Calculated properties

Crystal & System & Functional & Remark & Log10 of the net rate per site in s⁻¹, ignoring competing reactions (150 °C) & Log10 of the net rate per site in s⁻¹, ignoring competing reactions (250 °C) & Log10 of the net rate per site in s⁻¹, ignoring competing reactions (350 °C) & Log10 of the net rate per site in s⁻¹, ignoring competing reactions (450 °C) \\
\hline
amorphous SiO$_{2}$ with 4.1 OH per 100 Å² of surface & reaction EtOH → OEt* + H* (by O-H scission, opening one of the surface's Si-O bonds; EtOH = ethanol), 1.45 nm² slab cell, gas phase at 10 Pa & transition-state theory on ωB97M-V//r²SCAN+rVV10 & r2SCAN+rVV10 missed its lab check on sticking probabilities; a lower path may exist; one patch of a glass that a learned potential made; the product can fall back, so it assumes a further step that takes 1 s; the slab has a lower form; with estimated vibrations & -5.2 & -5.2 & -6.4 & -7.3 \\